Simulation summary

Q: What does PBE give for the (010) surface of TiTaSiGe [Cm] (5.3 Å film)?
A: The specific surface energy is 1.68 J m⁻².

Task: estimate the RPBE result for the gamma-TiCu (1 0 0) surface (7.8 Å thick film).
Answer: specific surface energy 1.82 J m⁻²

Task: estimate the SevenNet-l3i5 (machine-learned potential) result for the (100) surface of In5PAs4 [I-4m2] (6.5 Å film).
Answer: specific surface energy 0.47 J m⁻²

Q: What does PET-OMat-S (machine-learned potential) give for the (0001) surface of beta-Ge3N4 [P63/m] (4.6 Å film)?
A: The specific surface energy is 2.00 J m⁻².

Task: estimate the LDA result for the (001) surface of rock-salt TiN [Fm-3m] (6.3 Å film).
Answer: specific surface energy 1.68 J m⁻²

Q: What does PBE give for the CdHgSTe (11$\bar{2}$0) surface [P3m1] (6.6 Å thick film) (remark: doubtful: it includes the strain energy of another functional's geometry)?
A: The specific surface energy is 0.12 J m⁻².

Task: estimate the r²SCAN result for the (110) surface of Ru2PtNi [P4mm] (5.7 Å film) (remark: doubtful: it includes the strain energy of another functional's geometry).
Answer: specific surface energy 2.70 J m⁻²

Task: estimate the PBEsol result for the (110) surface of zinc-blende CdTe [F-43m] (9.2 Å film).
Answer: specific surface energy 0.27 J m⁻²

Q: What does PBE give for the Sc$_{4}$AlN$_{5}$ (1 0 0) surface [C2/m] (18.2 Å thick film)?
A: The specific surface energy is 3.31 J m⁻².

Q: What does r2SCAN+rVV10 give for the wolframite InTaO$_{4}$ (0 1 0) surface [P2/c] (11.6 Å thick film)?
A: The specific surface energy is 1.17 J m⁻².

Q: What does PBEsol give for the NiAs-type CrTe (11$\bar{2}$0) surface (6.0 Å thick film)?
A: The specific surface energy is 0.71 J m⁻².

Task: estimate the MEAM (force field) result for the FeMn (1 0 1) surface [P4/mmm] (11.9 Å thick film).
Answer: specific surface energy 1.65 J m⁻²

Q: What does LDA give for the Li$_{3}$Sb (11$\bar{2}$0) surface [P6$_{3}$/mmc] (9.1 Å thick film)?
A: The specific surface energy is 0.64 J m⁻².

Q: What does PBEsol give for the (100) surface of YNi2P2 [I4/mmm] (3.8 Å film)?
A: The specific surface energy is 1.74 J m⁻².

Task: estimate the PET-MAD-S 1.6 (machine-learned potential) result for a (0001) slab of low quartz (SiO$_{2}$) (9.1 Å thick film).
Answer: specific surface energy 2.54 J m⁻²
In the lab, SiO2 (quartz, P3121) shows a mean surface energy of 0.78 J/m² (powder).

Task: estimate the MACE-MPA-0 (machine-learned potential) result for the Rb$_{2}$KCrF$_{6}$ (1 1 0) surface [Fm$\bar{3}$m] (9.5 Å thick film).
Answer: specific surface energy 0.42 J m⁻²